Q: What does hybrid DFT (HSE06) give for Li2ZnGeS4 (Pc)?
A: The total magnetic moment per atom is 0.00 μ_B/atom.

Task: estimate the r²SCAN+rVV10 result for rhombohedral KSc2Zr2C3F2 (R-3m, rhombohedral).
Answer: shear elastic modulus 71 GPa and elastic modulus 178 GPa

Task: estimate the DFT (r2SCAN) result for tetragonal Ac3Os4Ge13(100) surface (I-4m2, tetragonal) (remark: perhaps lowered by a distortion).
Answer: surface energy γ 0.94 J m⁻²

Q: What does r²SCAN+U give for triclinic Ca4V2O9 (P-1, triclinic)?
A: The crystallographic density D_x is 3.01 g/cm³ and the energy relative to the most stable decomposition products is 34 meV atom⁻¹.

Task: estimate the r²SCAN+rVV10 result for Ba5P3 (Cmcm) (remark: the magnetic order is undecided).
Answer: maximum on-site magnetic moment 0.03 Bohr magnetons, saturation magnetic polarisation J_s 0.03 T and magnitude of the spin polarization at the Fermi level 56 %

Task: estimate the r²SCAN+U result for Ni37Os2O40 (P-1).
Answer: maximum on-site magnetic moment 1.66 Bohr magnetons, saturation magnetic polarisation J_s 0.03 T and energy change from FM to the most stable non-FM ordering -95 meV per magnetic atom

Task: estimate the r²SCAN+rVV10 result for monoclinic SrEr2Te4 (P2/m, monoclinic).
Answer: enthalpy of formation -1.74 eV per atom

Q: What does DFT (r2SCAN) give for the (001) surface of Ca3Si2Se6 (C2/m)?
A: The surface energy γ is 0.41 J m⁻².